DFT results

formula, space group, method, atomic volume [Å³/atom]
Pt3Rh, Pmmm, PET-OMAD-S (machine-learned potential), 14.6
TiRuHfSi2, I-4m2, r²SCAN, 15.7